* Y2FeC4 (space group Ibam), (010) surface, ending in Y over C: r2SCAN vertical relaxation of surface yttrium (negative towards the centre of the slab) -0.12 Å
* Tl4Nb2S11 (space group P-1), (001) surface, ending in Tl over S: r2SCAN+rVV10 vertical relaxation of surface thallium (negative towards the centre of the slab) -0.18 Å
* Ag2ZnSnS4 (space group I-42m, tetragonal), (110)-oriented surface, terminated by a half-occupied layer of Ag2S2 over ZnSnS2: r2SCAN vertical relaxation of surface silver (negative towards the centre of the slab) -0.62 Å, vertical relaxation of surface sulfur (negative towards the centre of the slab) 0.17 Å
* c-Hf3N4, (100)-oriented surface, terminated by a half-occupied layer of Hf over 2 N: r2SCAN vertical relaxation of surface hafnium (negative towards the centre of the slab) -0.18 Å